DFT results

Task: estimate the HSE06 result for LaRuIrAsP [C2221] (remark: doubtful: the cell and its end members may not have kept one structure).
Answer: alloy formation enthalpy from the I-4m2 parent compounds LaRuIrAs2 and LaRuIrP2 -3.155 meV atom⁻¹